1. BaCaLa₂Ir in P4/mmm, no. 123: PET-OMAD-S (machine-learned potential) lowest zone-center optical phonon frequency (negative if imaginary) 48.93 cm-1
2. BaLaCuO₄ in I4mm, no. 107: r2SCAN+D4 volume 13.9 Å³/atom
3. BeCd₄Se₅ in I-4, no. 82: MACE-MPA-0 (machine-learned potential) C44 23.62 GPa, Poisson's ratio (Voigt–Reuss–Hill average) 0.335, longitudinal sound velocity v_l (polycrystalline) 3.593 km/s, aggregate shear-wave velocity V_S 1.792 km/s, Debye temperature derived from elastic moduli 199.6 K
4. ordered Cs₀.₇₅Rb₁.₂₅S in Pm, no. 6: DFT-PBEsol formation energy per atom -1.03 eV atom⁻¹
5. IrRh₂P₃I₅Cl in Cm, no. 8: r2SCAN+D3(BJ) volume 24.9 Å³/atom
6. Mg2LaAg2 in I4/mmm: vdW-DF-cx (remark: doubtful: it includes the strain energy of another functional's geometry) formation energy per atom -0.21 eV atom⁻¹
7. Ba₁₀CaLa in I4/mmm, no. 139: revTPSS (remark: doubtful: it includes the strain energy of another functional's geometry) Ba₅Ca–Ba₅La mixing energy (P4/mmm endmembers as reference) -2.199 meV/atom
8. YN in P6₃/mmc, no. 194: DFT-PBEsol (remark: doubtful) average high-frequency dielectric constant 7.648, n_∞ (orientational average) 2.765
9. MgCd₂S₃ in P3m1, no. 156: WC calculated E_g^dir 1.456 eV
10. Ag₂FeSiS₄ in Fmm2, no. 42: rev-vdW-DF2 (remark: doubtful: it includes the strain energy of another functional's geometry) formation energy per atom -0.39 eV atom⁻¹
11. Cu₃RhAl₄ in Im-3m, no. 229: r2SCAN-L formation energy per atom -0.42 eV atom⁻¹
12. BaRuZnGe₂ in I-4m2, no. 119: DFT-HSE06 calculated band gap 0.00 eV
13. WNi₃Zn₂ in P4/mmm, no. 123: DFT-r2SCAN volume 12.1 Å³/atom
14. LaAuOS in P4/nmm: DFT-PBEsol hole effective mass m_h* harmonically averaged over directions 0.392 m₀
15. GaAl₂BAs₄ in Pm, no. 6: DFT-r2SCAN volume 20.4 Å³/atom
16. WPdNi₂Ge₂ in P4mm, no. 99: rMS-RPBEl electronic density of states near the Fermi level (within about 0.2 eV) 0.762 states/eV per atom
17. AlB2-type ScB₂ in P6/mmm, no. 191: mBEEF electronic density of states near the Fermi level (within about 0.4 eV) 0.275 states/eV per atom
18. Y2ScInN4 in P4mm, +2% biaxial strain in the (001) plane: SCAN0 calculated E_g^dir 2.488 eV
19. ordered ScIn₀.₅Al₀.₅ in P4/mmm, no. 123: TPSS electronic density of states near the Fermi level (within about 0.4 eV) 0.841 states/eV per atom
20. Cr2MoFe in R-3m: DFT-r2SCAN (remark: doubtful) total magnetic moment per atom 0.00 μ_B/atom
21. Y₃SeS₂ in P-3m1, no. 164: PET-OMAD-S (machine-learned potential) Voigt–Reuss–Hill shear modulus 38.82 GPa, Young's modulus (Voigt–Reuss–Hill average) 101.9 GPa, C11 141.1 GPa, C12 49.61 GPa, C13 79.08 GPa, C33 117.4 GPa
22. In₂Al₃P₂Sb₃ in R3m, no. 160: DFT-r2SCAN lowest zone-center optical phonon frequency (negative if imaginary) 31.31 cm-1
23. PdNi₂Sn₄ in R-3m, no. 166, P = 8 GPa: MACE-MPA-0 (machine-learned potential) lowest zone-center optical phonon frequency (negative if imaginary) 86.02 cm-1
24. CaIrGa₃ in I4mm, no. 107: SG4 formation energy per atom -0.47 eV atom⁻¹